First-principles data

Task: estimate the r2SCAN+SOC result for Y3Ir2Pd (space group Cmmm).
Answer: density of electronic states g(E) within roughly 0.4 eV on either side of the Fermi level 0.431 states/eV per atom

Q: What does DFT-r2SCAN give for the (110) surface plane of In2SbSe (space group No. 123) (5.9 Å slab) (remark: doubtful)?
A: The E_vac − EF is 4.77 eV.

Q: What does optB88-vdW give for the (100) surface plane of Ag3GaSr (space group No. 107) (7.0 Å slab)?
A: The theoretical Eg is 0.00 eV.

Task: estimate the HSE03 result for the (010) surface plane of HgMgSe2 (space group No. 8) (4.3 Å slab).
Answer: theoretical lowest direct band-gap energy E_dir 2.606 eV

Task: estimate the DFT-PBEsol result for molybdenum incorporated on the platinum sublattice in pyrite platinum pernitride (1 in every 16 substituted) (remark: doubtful: the moment doesn't fit the electron count, so bands are partly filled on this k-mesh).
Answer: total magnetization of the cell 2.374 μB and maximum local spin moment 1.426 μB

Q: What does PET-MAD-S 1.6 (machine-learned potential) give for Ag3AlCuTi (space group No. 38)?
A: The highest zone-center phonon frequency of the computed cell is 268.4 1/cm and the excess enthalpy over a mechanical mixture of Cmmm TiCu4Al and Cmmm TiAg4Al is 42.15 meV atom⁻¹.

Q: What does DFT-PBEsol give for the (110) surface plane of Mo5Nb4W (space group No. 123) (6.8 Å slab)?
A: The theoretical Eg is 0.00 eV.

Task: estimate the DFT-PBEsol result for MgTaPt2 (space group P4/mmm).
Answer: density of electronic states g(E) within roughly 0.2 eV on either side of the Fermi level 0.367 states/eV per atom, Fermi velocity averaged over the Fermi surface 6.459 10⁵ m/s, polycrystalline shear modulus in the Voigt-Reuss-Hill approximation 96.05 GPa, Young's modulus (Voigt–Reuss–Hill average) 244.4 GPa, second-order elastic constant C11 344.7 GPa and second-order elastic constant C12 81.35 GPa

Task: estimate the r2SCAN+SOC result for Te substituting for Se (3-fold site) in SrMo6Se8 (space group R-3) (1 in 16).
Answer: density of electronic states g(E) within roughly 0.4 eV on either side of the Fermi level 0.362 states/eV per atom

Q: What does HSEsol give for palladium incorporated on the rhodium sublattice in AlCuRhSc (space group No. 216) (1 in every 8 substituted)?
A: The density of electronic states g(E) within roughly 0.4 eV on either side of the Fermi level is 0.414 states/eV per atom.

Task: estimate the DFT-r2SCAN result for the (100) surface of Hf4AlP (space group I422) (6.5 Å film).
Answer: mean distance to the closest neighbouring atom 2.654 angstrom, distance between the top and bottom atomic planes of the slab 4.901 angstrom and smallest interatomic separation 2.618 angstrom

Q: What does PET-OMAD-S (machine-learned potential) give for the (001) surface of Ta (space group Im-3m) (11.5 Å film)?
A: The E_surf is 2.77 J m-2.
When Ta (bcc, Im-3m) is measured, the mean surface energy is 2.8 J/m².